First-principles data

trigonal ScPd2Zn2 (P-3m1) by SCAN+rVV10 (remark: doubtful: the cell isn't fully relaxed) → theoretical energy gap 0.00 eV
MgZn3S3Se (Amm2) by HSE06 → theoretical energy gap 3.09 eV
rhombohedral In3Al2As4Sb (R3m), lattice fixed to that of Ga3Al2As4Sb by AM05 → theoretical energy gap 0.00 eV
trigonal Nb2TiSiC4 (P3m1), ε = +2.4% along [11-20], all other strain components zero by MS1 → theoretical energy gap 0.00 eV